Simulation summary

formula & case & theory & remark & core-level F 1s binding energy (from the vacuum level of the adsorbate-free surface, calibrated to one measured line) [eV] \\
\hline
hydroxylated monoclinic HfO2(-111) surface (2.3 terminal OH/nm², 2.3 bridging OH/nm²) & F atom (bonded to Hf of the surface) of intact adsorbed SF4, at a coverage of 0.76/nm² & HSE06 ΔSCF on r2SCAN+rVV10 geometries & its lab check passed, but had no case like this; partly dissociated, with a bond stretched by over 18%; at best metastable, as a reacted form is lower & 689.35 \\